We ran r2SCAN+rVV10 on rev-vdW-DF2 geometries on an ordered monolayer of the carboxylic acid C9H18O2 (R-COOH → RCOO* + ½ H2, R = octyl) on unmodified copper (111) (3.64 molecules per square nanometre, with 1 in the computational cell) (remark: this kind of calculation missed its lab check; such changes were mostly too negative) and found that its change in work function after coating (Δφ) is -1.02 eV.
We ran BEEF-vdW on rev-vdW-DF2 geometries on an ordered monolayer of the amine C12H27N (R-NH2 → RNH2*, R = dodecyl) on unmodified molybdenum (110) (3.58 molecules per square nanometre, with 1 in the computational cell) (remark: this kind of calculation missed its lab check; such changes were mostly too negative) and found that its change in work function after coating (Δφ) is -2.28 eV.